DFT results

formula; case; functional; remark; result
sapphire (Al2O3); Fe at the Al position (Fe_Al), total magnetic moment 2 μB for q = +1 and 3 μB for q = 0, metastable configuration at q = 0; HISS; a lower electronic state was found; "configuration-coordinate difference ΔQ between the q = +1 and q = 0 equilibrium geometries 1.39 amu^½ Å; maximum ionic displacement between the +1 and 0 charge states 0.18 Å"
electron-induced dipolar dissociation of gaseous C2H5F into H⁻ and CH3CHF⁺; parent molecule: fluoroethane; CCSD(T)//ωB97X-D3(BJ); not checked against measurements; minimum energy thermochemically required for the reaction at 0 K 11.38 eV
rutile SnO2(110) fluorinated to a coverage of 9.3 F atoms/nm²; reaction Sn(CH3)2* + 2 F* → Sn vacancy + SnF2(CH3)2(g) at a top Sn atom (originally bonded to 5 O and 1 F), lateral cell area of 1.29 nm²; r2SCAN+rVV10; "not checked against measurements; a state may be metastable; sensitive to the slab's thickness"; desorption energy of the etching product 2.93 eV
amorphous SiO2 with 4.1 OH per nm²; "reaction O-H* + Zr(NMe2)4 → O-Zr(NMe2)3* + HNMe2 (Zr(NMe2)4 = tetrakis(dimethylamido)zirconium) at a full inhibitor layer of bis(dimethylamino)dimethylsilane (bound by SiMe2(NMe2)2 + H* → SiC4H12N* + C2H7N; 2.1 per nm²), 1.45 nm² cell"; r2SCAN+rVV10; "one patch of a glass that a learned potential made; the slab has a lower form"; "H–N distance of the forming or breaking bond in the activated complex 1.47 Å; Zr–O distance of the forming or breaking bond in the activated complex 2.91 Å; O–H distance of the forming or breaking bond in the activated complex 1.08 Å; Zr–N distance of the forming or breaking bond in the activated complex 2.16 Å"